Computed values

NbWMo2S8 in Pmm2, No. 25, neutral interstitial H atom, 24-atom cell, from the pure elements; MACE-MPA-0 (machine-learned potential) (remark: doubtful: it includes the strain energy of another functional's geometry); E_form 0.21 eV
ordered Si0.5Ge0.5 in C2/c, No. 15; PBE; calculated energy gap 0.53 eV [expt.: Si0.5Ge0.5 (alloy, amorphous): optical gap = 1.43 eV (film, hydrogenated a-Si,Ge:H, about 50 at.% Ge, magnetron sputtered, Tauc plot)]
(11-20)-oriented LaY surface in P3m1, No. 156, 7.4 Å film; r2SCAN; surface formation energy 0.93 J m-2
MgZn3SSeTe2 in Pm; AM05; cell volume per atom 26.1 Å^3/atom
CsICl2 in R-3m, (10-10) surface, 5.4 Å film; r2SCAN; surface formation energy 0.12 J m-2
NbCd3, slab model of the (111) surface, about 12 Å thick, with Ag for the outermost Cd; PBE; mean density of states in a window of roughly ±0.2 eV centred on E_F 0.750 states/eV per atom
ordered AlAs0.5P0.5 in P3m1, No. 156, neutral Al vacancy (next to 1 As and 3 P), 32-atom cell, from the pure elements; r2SCAN (remark: doubtful: it includes the strain energy of another functional's geometry); E_form 5.05 eV
HfSnS4 in I-4m2, No. 119; r2SCAN; a-axis length 4.993 angstrom; length of lattice vector c 12.19 angstrom; density 4.650 g cm⁻³; avg. NN distance r_NN 2.512 angstrom; average nearest-neighbor distance around Hf (CN = 6) 2.534 angstrom
Bi2TeSe2 in C2/m, No. 12; PBE+D4; heat of formation -0.33 eV per atom [expt.: Bi2TeSe2 (R-3m): formation enthalpy = -128 kJ/mol]
(110)-oriented MnPtSb surface in F-43m, No. 216, 11.0 Å film; PBE; WF 4.55 eV
InC in P63/mmc, (0001) surface, 5.0 Å film; WC; WF 4.49 eV
(001)-oriented FeSi-type RhSn surface, 5.1 Å film; PBEsol (remark: doubtful: it includes the strain energy of another functional's geometry); surface formation energy 1.19 J m-2